Calculated properties

TiTaRh6 in P4/mmm by DFT-r2SCAN → average Ti Bader charge 1.56 e, average Ta Bader charge 1.59 e, average Rh Bader charge -0.53 e
Sc<sub>2</sub>Mn<sub>3</sub>Ru in C2/m by DFT-r2SCAN → average Sc Bader charge 1.46 e, average Mn Bader charge -0.37 e, average Ru Bader charge -1.80 e
Pb<sub>2</sub>Mg(BO<sub>3</sub>)<sub>2</sub> in C2/m by DFT-r2SCAN → average Pb Bader charge 1.44 e, average Mg Bader charge 1.78 e, average B Bader charge 2.40 e, average O Bader charge -1.58 e
C<sub>4</sub>H<sub>16</sub>CoN<sub>11</sub>O<sub>3</sub> in C2/c by r2SCAN+rVV10 → average Co Bader charge 1.29 e, average C Bader charge 0.31 e, average O Bader charge -0.59 e, average N Bader charge -0.43 e, average H Bader charge 0.25 e
Ba<sub>2</sub>NiTe<sub>2</sub>F<sub>2</sub> in P-4m2 by DFT-r2SCAN → average Ba Bader charge 1.56 e, average Ni Bader charge 0.08 e, average Te Bader charge -0.74 e, average F Bader charge -0.86 e
Fe<sub>4</sub>GeO<sub>8</sub> in C2/m by r2SCAN+U → average Fe Bader charge 1.89 e, average Ge Bader charge 2.53 e, average O Bader charge -1.26 e
Mg<sub>2</sub>NiCuGe<sub>2</sub> in Ibam by DFT-r2SCAN → average Mg Bader charge 1.60 e, average Ni Bader charge -0.46 e, average Cu Bader charge -0.36 e, average Ge Bader charge -1.18 e
Tl3GdBr6 in C2 by r2SCAN+rVV10 → average Tl Bader charge 0.69 e, average Gd Bader charge 2.00 e, average Br Bader charge -0.68 e
Rb<sub>2</sub>InGaF<sub>6</sub> in R-3 by DFT-r2SCAN → average Rb Bader charge 0.90 e, average In Bader charge 0.97 e, average Ga Bader charge 2.17 e, average F Bader charge -0.82 e
RbBa<sub>2</sub>IO<sub>6</sub> in R-3 by DFT-r2SCAN → average Rb Bader charge 0.84 e, average Ba Bader charge 1.63 e, average I Bader charge 3.61 e, average O Bader charge -1.29 e
FeCo<sub>6</sub>Rh in Amm2 by DFT-r2SCAN → average Fe Bader charge 0.38 e, average Co Bader charge 0.04 e, average Rh Bader charge -0.64 e
KCeZnTe<sub>3</sub> in Cmcm by r2SCAN+rVV10 → average K Bader charge 0.82 e, average Ce Bader charge 1.70 e, average Zn Bader charge 0.50 e, average Te Bader charge -1.01 e
MoBr2Cl2 in C2/m by r2SCAN+U+rVV10 → average Mo Bader charge 1.81 e, average Br Bader charge -0.40 e, average Cl Bader charge -0.50 e
Ti<sub>8</sub>Au<sub>2</sub>C<sub>3</sub>N<sub>3</sub> in P-3m1 by DFT-r2SCAN → average Ti Bader charge 1.69 e, average Au Bader charge -1.15 e, average C Bader charge -1.89 e, average N Bader charge -1.86 e
V5FeRu4 in P4/mmm by DFT-r2SCAN → average V Bader charge 1.04 e, average Fe Bader charge -0.64 e, average Ru Bader charge -1.14 e
Nb2P in Pnma by DFT-r2SCAN → average Nb Bader charge 0.80 e, average P Bader charge -1.61 e
Rb<sub>3</sub>InNp<sub>3</sub>S<sub>8</sub> in R-3m by r2SCAN+rVV10 → average Rb Bader charge 0.82 e, average In Bader charge 1.43 e, average Np Bader charge 1.96 e, average S Bader charge -1.22 e
CaY<sub>2</sub>S<sub>4</sub> in Pnma by DFT-r2SCAN → average Ca Bader charge 1.55 e, average Y Bader charge 2.04 e, average S Bader charge -1.41 e
GdMn<sub>3</sub>V<sub>4</sub>O<sub>12</sub> in R-3 by r2SCAN+U → average Gd Bader charge 2.16 e, average Mn Bader charge 1.73 e, average V Bader charge 2.01 e, average O Bader charge -1.28 e
Y3RuSi3 in C2/m by DFT-r2SCAN → average Y Bader charge 1.56 e, average Ru Bader charge -1.31 e, average Si Bader charge -1.12 e
K<sub>2</sub>LiNiBr<sub>6</sub> in R-3m by r2SCAN+U+rVV10 → average K Bader charge 0.88 e, average Li Bader charge 0.90 e, average Ni Bader charge 0.99 e, average Br Bader charge -0.61 e
SrTiPt<sub>2</sub>Al in I-4m2 by DFT-r2SCAN → average Sr Bader charge 1.39 e, average Ti Bader charge 1.43 e, average Pt Bader charge -2.29 e, average Al Bader charge 1.76 e
YHfRu<sub>2</sub> in P4/mmm by DFT-r2SCAN → average Y Bader charge 1.51 e, average Hf Bader charge 1.56 e, average Ru Bader charge -1.53 e
Ba<sub>2</sub>Pt<sub>6</sub>InSi in C2/m by DFT-r2SCAN → average Ba Bader charge 1.38 e, average Pt Bader charge -0.79 e, average In Bader charge 0.62 e, average Si Bader charge 1.39 e